DFT results

## Pt4Zn3Ge3Si2 (P-43m)
r2SCAN meta-GGA results
solar absorptance α_s (flat surface): 29 %
−Re(ε)/Im(ε) at a wavelength of 633 nm: 1.33
reflectivity at 633 nm: 73 %
visible light transmission (VLT) at 10 nm film thickness: 45 %
reflectance contrast between polarisations at 633 nm: 0 points

## tetragonal BaNi2As2 (I4/mmm)
r2SCAN meta-GGA results
solar absorptance α_s (flat surface): 49 %
visible light transmission (VLT) at 200 nm film thickness: 0.0 %

## Lu-Pt-Zn compound LuPtZn (Pnma)
r2SCAN+rVV10 results
solar absorptance α_s (flat surface): 39 %
−Re(ε)/Im(ε) at a wavelength of 633 nm: 0.47
reflectivity at 633 nm: 58 %
visible light transmission (VLT) at 10 nm film thickness: 32 %
reflectance contrast between polarisations at 633 nm: 23 points

## Ba-Rh-Ir compound Ba2Rh3Ir (R-3m)
r2SCAN meta-GGA results
solar absorptance α_s (flat surface): 39 %
−Re(ε)/Im(ε) at a wavelength of 633 nm: 0.29
reflectivity at 633 nm: 61 %
visible light transmission (VLT) at 10 nm film thickness: 26 %
reflectance contrast between polarisations at 633 nm: 10 points
average interband ε_2 from 800 to 2500 nm: 45.1

## Ti5Ga2C3 (R-3m)
r2SCAN meta-GGA results
solar absorptance α_s (flat surface): 48 %
−Re(ε)/Im(ε) at a wavelength of 532 nm: 0.00
reflectivity at 532 nm: 48 %
visible light transmission (VLT) at 10 nm film thickness: 24 %
reflectance contrast between polarisations at 532 nm: 9 points

## BaPdGe (barium palladium germanide) (P213)
r2SCAN meta-GGA results
solar absorptance α_s (flat surface): 50 %
−Re(ε)/Im(ε) at a wavelength of 633 nm: 0.00
reflectivity at 633 nm: 48 %
visible light transmission (VLT) at 10 nm film thickness: 26 %
reflectance contrast between polarisations at 633 nm: 0 points
average interband ε_2 from 800 to 2500 nm: 26.3

## Ru-Pd-Al compound RuPdAl2 (Fm-3m)
r2SCAN meta-GGA results
solar absorptance α_s (flat surface): 45 %
−Re(ε)/Im(ε) at a wavelength of 633 nm: 0.15
reflectivity at 633 nm: 52 %
visible light transmission (VLT) at 10 nm film thickness: 35 %
reflectance contrast between polarisations at 633 nm: 0 points
average interband ε_2 from 800 to 2500 nm: 25.7

## Rb-Au compound Rb3Au7 (Cmmm)
r2SCAN+rVV10 results
solar absorptance α_s (flat surface): 56 %
−Re(ε)/Im(ε) at a wavelength of 1064 nm: 0.00
reflectivity at 1064 nm: 54 %
visible light transmission (VLT) at 10 nm film thickness: 42 %
reflectance contrast between polarisations at 1064 nm: 30 points

## Ti2TaMo2S2 (I4/mmm)
r2SCAN meta-GGA results
solar absorptance α_s (flat surface): 46 %
−Re(ε)/Im(ε) at a wavelength of 633 nm: 0.00
reflectivity at 633 nm: 52 %
visible light transmission (VLT) at 10 nm film thickness: 28 %
reflectance contrast between polarisations at 633 nm: 0 points
ratio of the second-largest to the largest principal plasma energy: 1

## ordered Ba0.5Sr1.5Pt (P-3m1)
r2SCAN meta-GGA results
solar absorptance α_s (flat surface): 52 %
visible light transmission (VLT) at 200 nm film thickness: 0.0 %

## W2BeB2 (tungsten beryllium boride) (Immm)
r2SCAN meta-GGA results
solar absorptance α_s (flat surface): 38 %
−Re(ε)/Im(ε) at a wavelength of 450 nm: 0.00
reflectivity at 450 nm: 48 %
reflectance contrast between polarisations at 450 nm: 2 points

## SrZrP2 (strontium zirconium phosphide) (R-3m)
r2SCAN+rVV10 results
solar absorptance α_s (flat surface): 59 %
−Re(ε)/Im(ε) at a wavelength of 633 nm: 0.00
reflectivity at 633 nm: 43 %
visible light transmission (VLT) at 10 nm film thickness: 42 %
reflectance contrast between polarisations at 633 nm: 17 points
ratio of the second-largest to the largest principal plasma energy: 1